Simulation summary

r²SCAN+rVV10 run on H-terminated Si(001)-(2×1) except at the reaction site, reaction SiH2Cl2(g) → SiH2Cl* + Cl* (dissociative adsorption) at neighbouring atoms of two dimers in one row (bare Si and bare Si), 2.36 nm² surface cell finished: interatomic distance of the newly created Si-Si bond in the reaction product = 2.35 Å, new Cl-Si bond length in the product = 2.09 Å